Relaxed structures from a DFT study of a recoiling Si atom in Si2N2O; sinoite structure, axes c < b < a, bonded to 3 N and 1 O, 200-atom cell at 0 K, 32° from pointing at a bonded neighbour, on a line that passes 0.5 Å from the Si atom 3.0 Å ahead

They can include metastable forms, forms that only their symmetry keeps from distorting, and reference structures, such as a clean host or a free molecule. Many lattices were held, and may come from another functional. Learned potentials proposed many of the starting structures, and made any amorphous part.

A supercell after a recoil (80 N, 40 O and 80 Si atoms), relaxed in r2SCAN:
200
Lattice="8.8825 -5.4931 9.7056 -13.3237 2.7465 4.8528 0 -10.9861 -9.7056" pbc="T T T"
O 0.131 -9.939 -7.571
Si -1.414 -10.314 -7.255
N -1.725 -10.433 -5.567
N 1.994 -10.45 -5.593
N -2.398 -7.677 -5.602
O -4.247 -9.569 -5.232
O 0.079 -6.783 -5.087
Si -5.747 -9.046 -4.969
Si -2.693 -9.202 -4.856
Si 1.685 -11.974 -4.848
Si -1.488 -6.429 -4.841
Si -7.373 -10.261 -3.68
N -6.221 -9.04 -3.326
N 2.03 -11.825 -3.166
N -11.314 -9.086 -3.155
N -2.393 -9.052 -3.166
N 2.611 -9.072 -3.182
N -10.674 -6.338 -3.163
N -6.862 -6.333 -3.195
N -1.866 -6.296 -3.159
N -1.767 -11.784 -3.126
O -8.823 -9.997 -3.014
O 4.525 -12.686 -2.618
O 0.13 -9.909 -2.615
O -4.363 -7.234 -2.643
O 0.065 -4.452 -2.607
Si -5.943 -7.604 -2.453
Si -7.231 -4.821 -2.452
Si 2.959 -13.059 -2.386
Si -1.44 -10.27 -2.384
Si 1.695 -10.307 -2.413
Si -11.64 -7.561 -2.424
Si -2.786 -7.546 -2.404
Si -1.51 -4.791 -2.392
N 2.13 -10.465 -0.757
N -6.361 -7.832 -0.808
N -6.881 -5.021 -0.791
N 2.594 -13.227 -0.709
N 6.481 -13.223 -0.712
N -6.468 -10.768 -0.747
N -1.813 -10.426 -0.71
N -2.397 -7.675 -0.73
N 2.549 -7.703 -0.744
N -10.738 -4.951 -0.745
N 2.021 -4.976 -0.731
N -1.882 -4.929 -0.695
N -6.323 -2.208 -0.731
N -2.436 -2.237 -0.679
O -4.288 -9.48 -0.26
O 4.604 -9.347 -0.259
O -8.837 -6.841 -0.331
O -4.418 -4.105 -0.259
O 0.118 -1.382 -0.262
O 4.539 -15.06 -0.182
O 0.117 -12.243 -0.221
O 0.056 -6.767 -0.21
Si -7.258 -6.561 -0.083
Si -5.997 -3.749 -0.057
Si 6.117 -14.737 0.04
Si -1.457 -11.944 0.047
Si 1.693 -11.949 0.01
Si -5.886 -9.328 -0.047
Si -2.736 -9.183 0.036
Si 3.005 -9.189 0.012
Si -10.382 -6.467 -0.006
Si 1.63 -6.479 0.028
Si -11.672 -3.715 0.016
Si -2.884 -3.742 0.024
Si -1.448 -1.014 0.045
Si -1.507 -6.44 0.054
N -6.302 -9.155 1.631
N -6.911 -6.414 1.577
N -6.384 -3.585 1.581
N 6.51 -14.587 1.708
N -1.857 -11.819 1.716
N 2.055 -11.8 1.676
N 7.085 -11.804 1.681
N -2.403 -9.053 1.718
N 2.536 -9.07 1.662
N -1.893 -6.303 1.731
N 1.964 -6.319 1.712
N -11.328 -3.577 1.696
N 2.558 -3.603 1.721
N -1.776 -0.875 1.732
N -10.749 -0.837 1.71
N 2.606 -14.582 1.765
N -6.969 -11.894 1.806
N -6.886 -0.854 1.827
N -2.687 -3.628 1.859
O 4.593 -12.732 2.057
O -4.387 -7.276 2.143
O 0.008 -4.426 2.129
O -4.364 -1.571 2.09
O -4.368 -12.698 2.222
O 0.074 -10.001 2.158
O -8.82 -4.488 2.204
O 4.429 -7.379 2.25
Si -7.26 -4.891 2.296
Si 3.026 -13.012 2.386
Si 6.15 -13.05 2.417
Si 1.642 -10.305 2.428
Si -5.96 -7.623 2.371
Si -10.395 -4.815 2.44
Si -2.794 -13.058 2.462
Si -7.239 -10.334 2.477
Si -1.488 -10.307 2.461
Si -2.822 -7.556 2.476
Si 2.87 -7.583 2.464
Si 1.575 -4.805 2.459
Si -11.688 -2.066 2.453
Si -5.883 -2.133 2.463
Si -2.846 -1.966 2.533
Si -1.511 -4.851 2.561
Si -7.248 0.685 2.584
N -3.674 -4.14 2.995
N -6.602 -5.026 3.856
Si -5.265 -3.929 3.858
N -2.396 -13.224 4.132
N 2.784 -13.018 4.071
N -1.821 -10.449 4.14
N 1.982 -10.395 4.112
N 7.027 -10.424 4.097
N -6.308 -7.746 4.057
N 2.563 -7.686 4.142
N 6.468 -7.693 4.054
N 1.941 -4.936 4.137
N 2.685 -2.188 4.094
N -2.447 -7.669 4.152
N -2.453 -2.136 4.185
N -10.638 0.475 4.164
N -1.626 -4.92 4.265
N -6.984 0.805 4.282
O 0.132 -12.345 4.558
O -4.338 -9.571 4.584
O 4.516 -9.544 4.603
O 4.507 -4.081 4.623
O 0.128 -1.395 4.605
O 0.09 -6.93 4.659
Si 1.692 -11.927 4.83
Si 6.089 -9.185 4.839
Si -7.104 -6.401 4.799
Si -2.818 -3.742 4.826
Si -1.438 -11.979 4.863
Si -5.907 -9.222 4.856
Si -2.78 -9.208 4.88
Si 2.953 -9.191 4.871
Si -1.447 -6.477 4.937
Si 1.627 -6.468 4.9
Si 2.938 -3.723 4.873
O -8.766 -1.666 4.921
Si -10.343 -1.067 4.922
Si -1.419 -0.973 4.913
Si -11.635 1.73 4.872
O -4.389 -4.146 5.207
Si -7.506 -2.14 5.845
N -6.785 -3.469 6.325
N 6.436 -9.062 6.539
N 7.058 -6.364 6.55
N -6.785 -6.281 6.48
N -6.796 -0.8 6.518
N -2.419 -9.062 6.553
N 2.606 -9.06 6.553
N -1.822 -6.303 6.598
N 2.02 -6.303 6.562
N 2.594 -3.576 6.555
N -2.384 -3.486 6.563
O 0.09 -9.934 7.019
O -4.329 -7.199 7.063
O 4.527 -7.19 7.099
O 0.1 -4.441 7.107
Si -7.282 -4.78 7.209
Si -10.34 0.671 7.249
Si -1.473 -10.298 7.288
Si 6.095 -7.561 7.317
Si -5.904 -7.524 7.274
Si -2.768 -7.542 7.317
Si 2.949 -7.539 7.31
Si 1.658 -4.805 7.344
Si -1.49 -4.749 7.315
Si -2.754 -1.998 7.349
O -4.277 -1.339 7.34
Si -5.771 -1.054 7.895
N -2.407 -7.7 8.988
N 2.037 -4.978 9.026
N 7.052 -5.004 9.007
N -1.832 -4.947 8.998
N -2.367 -2.209 9.02
N -6.282 -2.22 9.051
O 0.09 -6.807 9.546
O -4.333 -4.064 9.463
Si -1.483 -6.459 9.741
Si -5.909 -3.744 9.688
Si -2.77 -3.72 9.746
Si 1.655 -6.474 9.812
Si 2.966 -3.746 9.783
Si -7.258 -1.055 9.837
N -2.435 -3.596 11.439
O 0.085 -4.492 11.901
Si -1.478 -4.831 12.169
Si -5.93 -2.109 12.178

A supercell after a recoil (80 N, 40 O and 80 Si atoms), relaxed in r2SCAN:
200
Lattice="8.8825 -5.4931 9.7056 -13.3237 2.7465 4.8528 0 -10.9861 -9.7056" pbc="T T T"
O 0.098 -9.933 -7.549
Si -1.455 -10.318 -7.267
N -1.781 -10.458 -5.582
N 1.988 -10.431 -5.588
N -2.405 -7.69 -5.612
O -4.286 -9.558 -5.247
O 0.077 -6.773 -5.094
Si -5.782 -9.032 -4.963
Si -2.731 -9.212 -4.87
Si -1.496 -6.442 -4.852
Si 1.665 -11.955 -4.848
Si -7.402 -10.252 -3.659
N -6.243 -9.027 -3.316
N -1.812 -11.81 -3.151
N 2.014 -11.805 -3.164
N -11.335 -9.067 -3.152
N -2.434 -9.067 -3.18
N 2.603 -9.061 -3.168
N -10.697 -6.321 -3.162
N -6.87 -6.31 -3.171
N -1.877 -6.309 -3.18
O -8.841 -9.95 -2.99
O 0.09 -9.917 -2.687
O 0.065 -4.466 -2.663
O 4.519 -12.686 -2.636
O -4.377 -7.225 -2.647
Si 2.948 -13.035 -2.386
Si -1.47 -10.284 -2.415
Si 1.653 -10.287 -2.422
Si -5.956 -7.59 -2.44
Si -11.666 -7.544 -2.419
Si -2.801 -7.55 -2.42
Si -7.224 -4.8 -2.412
Si -1.511 -4.797 -2.424
N -6.358 -7.806 -0.788
N -2.391 -7.687 -0.753
N 2.597 -13.189 -0.706
N 6.465 -13.228 -0.713
N -6.482 -10.746 -0.745
N -1.817 -10.441 -0.733
N 2.001 -10.432 -0.746
N 2.6 -7.69 -0.731
N -6.853 -4.984 -0.748
N 2.007 -4.96 -0.731
N -10.744 -4.943 -0.74
N -1.86 -4.943 -0.742
N -6.307 -2.186 -0.704
N -2.421 -2.217 -0.737
O -4.292 -9.483 -0.273
O -8.823 -6.81 -0.295
O -4.37 -4.056 -0.263
O 0.111 -1.366 -0.262
O 4.514 -15.061 -0.192
O 0.091 -12.304 -0.224
O 4.503 -9.591 -0.24
O 0.076 -6.802 -0.245
Si 6.094 -14.742 0.031
Si -1.47 -11.951 0.043
Si 1.654 -11.94 0.013
Si -5.887 -9.311 -0.043
Si -2.736 -9.188 0.014
Si 2.943 -9.207 0.018
Si -10.379 -6.457 0.005
Si -7.24 -6.525 -0.044
Si 1.641 -6.469 0.021
Si -1.488 -6.447 0.015
Si -11.674 -3.707 0.018
Si -5.938 -3.723 0.003
Si -2.806 -3.719 0.016
Si -1.459 -1.011 0.026
N -6.292 -9.141 1.639
N -6.88 -6.386 1.621
N 6.478 -14.582 1.699
N -1.857 -11.815 1.711
N 2.034 -11.772 1.677
N 7.074 -11.811 1.68
N -2.406 -9.058 1.696
N 2.55 -9.044 1.685
N -1.865 -6.307 1.696
N 1.963 -6.304 1.705
N -11.313 -3.572 1.695
N -6.299 -3.584 1.668
N -2.468 -3.574 1.701
N 2.555 -3.579 1.722
N -1.828 -0.856 1.706
N -10.747 -0.831 1.71
N 2.584 -14.547 1.761
N -6.96 -11.877 1.802
N -6.882 -0.791 1.777
O 4.574 -12.706 2.063
O -4.37 -12.69 2.215
O 0.072 -9.967 2.166
O -4.371 -7.251 2.167
O 4.436 -7.231 2.236
O -8.792 -4.475 2.176
O 0.048 -4.429 2.202
O -4.386 -1.709 2.225
Si 6.127 -13.051 2.412
Si 3.006 -12.985 2.392
Si 1.637 -10.279 2.444
Si -5.943 -7.615 2.389
Si -2.797 -7.553 2.445
Si -7.222 -4.866 2.363
Si -10.362 -4.803 2.44
Si -2.799 -13.052 2.463
Si -7.241 -10.322 2.474
Si -1.489 -10.302 2.454
Si 2.877 -7.544 2.466
Si -1.514 -4.793 2.457
Si 1.606 -4.794 2.469
Si -11.69 -2.063 2.451
Si -5.964 -2.071 2.469
Si -2.816 -2.059 2.458
Si -7.271 0.72 2.578
N 6.465 -7.688 4.042
N -6.809 -5.103 3.992
N -2.4 -13.218 4.13
N 2.765 -12.995 4.079
N -1.823 -10.45 4.132
N 1.969 -10.375 4.127
N 7.006 -10.434 4.091
N -6.312 -7.777 4.068
N -2.442 -7.688 4.125
N 2.545 -7.664 4.143
N -1.838 -4.928 4.144
N 1.973 -4.922 4.145
N -6.286 -2.358 4.1
N -2.456 -2.205 4.143
N 2.662 -2.166 4.097
N -10.649 0.485 4.166
N -7.024 0.83 4.285
O 0.124 -12.333 4.577
O -4.337 -9.588 4.592
O 4.501 -9.512 4.586
O 0.057 -6.805 4.637
O 0.104 -1.379 4.602
O -4.326 -4.214 4.7
O 4.498 -4.03 4.661
Si 6.079 -9.186 4.83
Si -7.237 -6.537 4.821
Si -5.897 -3.896 4.765
Si -1.448 -11.975 4.867
Si 1.68 -11.906 4.853
Si -5.906 -9.249 4.859
Si -2.778 -9.213 4.872
Si 2.937 -9.169 4.882
Si -1.508 -6.449 4.886
Si 1.617 -6.436 4.905
Si -2.791 -3.714 4.913
Si 2.929 -3.691 4.882
O -8.785 -1.637 4.909
Si -10.333 -1.059 4.928
Si -1.459 -0.995 4.88
Si -11.644 1.737 4.875
Si -7.28 -2.033 5.464
N -6.679 -3.51 6.248
N 6.435 -9.056 6.516
N -2.421 -9.049 6.547
N -6.858 -6.301 6.493
N 7.044 -6.343 6.527
N -6.847 -0.802 6.524
N 2.597 -9.041 6.564
N -1.873 -6.277 6.558
N 1.985 -6.292 6.579
N -2.504 -3.512 6.603
N 2.557 -3.547 6.557
O 0.09 -9.926 7.052
O -4.357 -7.182 7.054
O 4.514 -7.174 7.07
O 0.049 -4.412 7.08
Si -7.304 -4.776 7.224
Si -1.477 -10.288 7.295
Si -5.928 -7.535 7.275
Si -2.789 -7.534 7.305
Si 2.942 -7.522 7.325
Si 6.086 -7.549 7.291
Si -1.524 -4.762 7.329
Si 1.62 -4.777 7.333
O -4.327 -1.335 7.334
Si -10.357 0.691 7.252
Si -2.81 -1.973 7.37
Si -5.829 -1.025 7.88
N -2.416 -7.69 8.976
N 7.044 -4.993 8.997
N -1.856 -4.947 9.002
N 1.999 -4.934 9.009
N -6.323 -2.212 9.025
N -2.398 -2.207 9.021
O -4.354 -4.052 9.442
O 0.085 -6.797 9.52
Si -1.487 -6.46 9.743
Si -5.927 -3.721 9.679
Si 1.648 -6.438 9.789
Si -2.795 -3.718 9.754
Si 2.946 -3.718 9.778
Si -7.267 -1.034 9.841
N -2.457 -3.594 11.438
O 0.063 -4.461 11.892
Si -1.491 -4.824 12.176
Si -5.934 -2.097 12.173
